At the r2SCAN meta-GGA level, a Ga atom (neighbours O at 1.83, 1.85 and 1.94 Å; H at 1.58 Å; nearest metal Ga at 2.95 Å; 1.58 Å from the defect) at interstitial H (charge -1; as H on metal; nearest metals Ga at 1.6 Å, Zn at 2.1 Å, Zn at 2.8 Å, Ga at 2.9 Å and Zn at 3.5 Å) in amorphous Ga-Zn oxide (Ga:Zn = 2:1) (remark: such values missed their lab check; a learned potential made the glass; usually not the lowest form at this charge; includes a lasting rearrangement of the glass; the sign means little, as η is near 1) shows a quadrupole interaction constant C_Q of the ⁷¹Ga nucleus of 15.5 MHz and a η (EFG) of 1.
At the r2SCAN meta-GGA level, a Ga atom (bonded to 4 O; 2.42 Å from the defect) at interstitial H (charge -1; as a hydroxyl; nearest metals Ga at 2.4 Å, Ga at 2.4 Å, Ga at 2.5 Å, Ga at 3.0 Å and Ga at 3.2 Å) in amorphous Ga2O3 (a-Ga2O3) (remark: such values missed their lab check; a learned potential made the glass; metals trap two of the electrons) shows a quadrupole interaction constant C_Q of the ⁷¹Ga nucleus of 19.1 MHz and a η (EFG) of 0.65.
At the HSE06 on r2SCAN geometries level, a Ga atom (bonded to 5 O at 1.86 to 2.03 Å) in a-InGaO (In:Ga = 1:2) (melt-quench model no. 8, without defects) (remark: such values missed their lab check; a learned potential made the glass; the sign means little, as η is near 1) shows a quadrupole interaction constant C_Q of the ⁷¹Ga nucleus of 13.4 MHz.
At the r2SCAN meta-GGA level, a Ga atom (neighbours O at 1.88, 1.89, 1.93 and 1.98 Å; H at 1.68 Å; nearest metal Ga at 2.78 Å; 1.68 Å from the defect) at interstitial H (charge -1; as H on metal; nearest metals Ga at 1.7 Å, Ga at 1.8 Å, Ga at 2.8 Å, Ga at 3.0 Å and Ga at 3.6 Å) in amorphous Ga-Zn oxide (Ga:Zn = 5:1) (remark: such values missed their lab check; a learned potential made the glass; usually not the lowest form at this charge; includes a lasting rearrangement of the glass) shows a quadrupole interaction constant C_Q of the ⁷¹Ga nucleus of 23.8 MHz and a η (EFG) of 0.10.
At the r2SCAN meta-GGA level, a Ga atom (bonded to 4 O; 3.39 Å from the defect) at interstitial H (charge -1; as H on metal; nearest metals Zn at 1.6 Å, Zn at 1.8 Å, Ga at 2.8 Å, Zn at 2.9 Å and Zn at 2.9 Å) in a-GaZnO (Ga:Zn = 1:1) (remark: such values missed their lab check; a learned potential made the glass; usually not the lowest form at this charge) shows a quadrupole interaction constant C_Q of the ⁷¹Ga nucleus of 12.0 MHz and a η (EFG) of 0.69.
At the HSE06 on r2SCAN geometries level, a Ga atom (bonded to 5 O; 3.53 Å from the defect) at interstitial H (charge -1; as H on metal; nearest metals Ga at 1.5 Å, Ga at 2.2 Å, Ga at 2.6 Å, Ga at 3.2 Å and Ga at 3.3 Å) in a-InGaO (In:Ga = 1:5) (remark: such values missed their lab check; a learned potential made the glass; usually not the lowest form at this charge) shows a quadrupole interaction constant C_Q of the ⁷¹Ga nucleus of -12.1 MHz.
At the r2SCAN meta-GGA level, a Ga atom (bonded to 4 O; 2.51 Å from the defect) at interstitial H (charge +1; as a hydroxyl; nearest metals Ga at 2.5 Å, In at 2.6 Å, Zn at 2.7 Å, In at 2.8 Å and Ga at 2.8 Å) in amorphous oxide with a metal composition of In:Ga:Zn = 2:3:1 (remark: such values missed their lab check; a learned potential made the glass) shows a quadrupole interaction constant C_Q of the ⁷¹Ga nucleus of 24.3 MHz and a η (EFG) of 0.57.
According to HSE06 on r2SCAN geometries, a Ga atom (bonded to 5 O; to 4 O without the defect; 3.98 Å from the defect) at an O vacancy (charge +2; the missing O was bonded to 1 In and 2 Ga; nearest metals In at 2.2 Å, Ga at 2.4 Å, Ga at 2.8 Å, In at 2.9 Å and In at 3.4 Å) in a-InGaO (In:Ga = 1:1) (remark: such values missed their lab check; a learned potential made the glass; includes a lasting rearrangement of the glass) has a quadrupole interaction constant C_Q of the ⁷¹Ga nucleus of -20.0 MHz.
According to HSE06 on r2SCAN geometries, a Ga atom (bonded to 4 O; to 5 O without the defect; 3.30 Å from the defect) at interstitial H (charge -1; as a hydroxyl; nearest metals Ga at 2.3 Å, Ga at 2.5 Å, In at 2.6 Å, In at 3.1 Å and In at 3.2 Å) in amorphous oxide with a metal composition of In:Ga:Zn = 3:2:1 (remark: such values missed their lab check; a learned potential made the glass; metals trap two of the electrons, and in HSE06 such forms are almost never as stable as charge +1; includes a lasting rearrangement of the glass) has a quadrupole interaction constant C_Q of the ⁷¹Ga nucleus of -18.2 MHz.
At the HSE06 on r2SCAN geometries level, a Ga atom (bonded to 5 O; 3.69 Å from the defect) at an O vacancy holding one H (charge -1; as H on metal; the missing O was bonded to 2 Ga; nearest metals Ga at 1.9 Å, Ga at 2.3 Å, Zn at 2.6 Å, Ga at 2.9 Å and Zn at 3.0 Å) in amorphous In-Ga-Zn oxide (In:Ga:Zn = 1:4:1) (remark: such values missed their lab check; a learned potential made the glass; metals trap two of the electrons, and in HSE06 such forms are almost never as stable as charge +1) shows a quadrupole interaction constant C_Q of the ⁷¹Ga nucleus of 14.6 MHz.
At the r2SCAN meta-GGA level, a Ga atom (bonded to 5 O at 1.87 to 2.04 Å) in a-GaZnO (Ga:Zn = 1:2) (melt-quench model no. 4, without defects) (remark: such values missed their lab check; a learned potential made the glass) shows a quadrupole interaction constant C_Q of the ⁷¹Ga nucleus of -7.5 MHz and a η (EFG) of 0.86.
At the HSE06 on r2SCAN geometries level, a Ga atom (bonded to 4 O; 3.87 Å from the defect) at interstitial H (charge +1; as a hydroxyl; nearest metals Zn at 2.3 Å, Ga at 2.3 Å, Zn at 2.8 Å, Ga at 2.9 Å and Ga at 3.0 Å) in amorphous oxide with a metal composition of In:Ga:Zn = 1:3:2 (remark: such values missed their lab check; a learned potential made the glass; includes a lasting rearrangement of the glass) shows a quadrupole interaction constant C_Q of the ⁷¹Ga nucleus of -19.5 MHz.
According to LAK on r2SCAN geometries, a Ga atom (bonded to 4 O; to 5 O without the defect; 2.17 Å from the defect) at an O vacancy (charge +2; the missing O was bonded to 2 In and 1 Ga; nearest metals Ga at 2.2 Å, In at 2.3 Å, In at 2.4 Å, Zn at 3.0 Å and In at 3.0 Å) in amorphous oxide with a metal composition of In:Ga:Zn = 4:1:1 (remark: such values missed their lab check; a learned potential made the glass; includes a lasting rearrangement of the glass) has a quadrupole interaction constant C_Q of the ⁷¹Ga nucleus of -12.0 MHz.
According to HSE06 on r2SCAN geometries, a Ga atom (bonded to 4 O at 1.82 to 1.85 Å) in amorphous oxide with a metal composition of In:Ga:Zn = 1:2:1 (melt-quench model no. 8, without defects) (remark: such values missed their lab check; a learned potential made the glass) has a quadrupole interaction constant C_Q of the ⁷¹Ga nucleus of 14.2 MHz.